Simulation summary

We ran DFT (PBEsol) on the (11-20) face of BeCdSSe (P3m1, no. 156) (slab thickness = 5.7 Å) and found that its surface energy per unit area is 0.18 J m-2.
When the (11-20) surface of Sc4GaGeC2 (P-6m2) (8.2 Å film) is calculated with BEEF-vdW (remark: doubtful: it includes the strain energy of another functional's geometry), the surface energy per unit area is 1.42 J m-2.
When the (101) surface of NiCu2Zn3 (P4/mmm) (10.4 Å film) is calculated with PET-OMat-S (machine-learned potential), the surface energy per unit area is 1.38 J m-2.
When the (11-20) surface of RbNiInCl6 (P312) (6.3 Å film) is calculated with DFT (PBEsol), the surface energy per unit area is 0.18 J m-2.
When the (110) face of NbNi (P4/mmm, no. 123) (slab thickness = 13.4 Å) is calculated with WC (remark: doubtful: it includes the strain energy of another functional's geometry), the surface energy per unit area is 2.49 J m-2.
We ran DFT (PBEsol) on the (110) face of Co₂O₇V₂ (C2/m, no. 12) (slab thickness = 9.8 Å) and found that its surface energy per unit area is 0.52 J m-2.
We ran HSE06 hybrid DFT on the (10-10) face of Ag₅Al (P-62m, no. 189) (slab thickness = 4.3 Å) (remark: doubtful: it includes the strain energy of another functional's geometry) and found that its surface energy per unit area is 0.88 J m-2.
When the (100) surface of Ba2CuN2 (I4/mmm) (8.0 Å film) is calculated with r2SCAN+SOC, the surface energy per unit area is 0.78 J m-2.
When the (10-11) face of BaCd₂Ge₂Li₂ (R-3m, no. 166) (slab thickness = 11.7 Å) is calculated with DFT-LDA (remark: doubtful: it includes the strain energy of another functional's geometry), the surface energy per unit area is 0.85 J m-2.
When the (100) face of Al₅Sc₂Zr (I4/mmm, no. 139) (slab thickness = 6.1 Å) is calculated with SevenNet-0 (machine-learned potential), the surface energy per unit area is 1.35 J m-2.
We ran HSE06 hybrid DFT on the (100) face of AlHf₄P (I422, no. 97) (slab thickness = 9.8 Å) (remark: doubtful: it includes the strain energy of another functional's geometry) and found that its surface energy per unit area is 2.52 J m-2.
We ran DFT-LDA on the (100) face of AlPd₂Sr (Pmmn, no. 59) (slab thickness = 8.6 Å) (remark: doubtful: it includes the strain energy of another functional's geometry) and found that its surface energy per unit area is 1.22 J m-2.